First-principles data

* wurtzite gallium mononitride (space group P6_3mc, #186), In-Mg pair (In(Ga)–Mg(Ga)), Cs geometry, charge q = -1: HSE06 at r2SCAN's lattice interatomic distance d_Mg–N from the defect Mg, averaged over 4 adjacent N atoms 2.033 Å